At the rev-vdW-DF2 level, the band of the bend of GeH bonded to two Ge (the lower in wavenumber of 2 such; one mode per cell) at the reacting site after the step GeH3* → GeH* + H2(g) (at the two atoms of one dimer (Ge-GeH3 and Ge-H)) on Ge(001)-(2×1):H surface (termination intact outside the sites involved) (2.6 nm² cell) (remark: not checked against measurements; the product may have lower forms) shows an absolute IR intensity A per cell (E-field perpendicular to the surface) of 0.1 km/mol.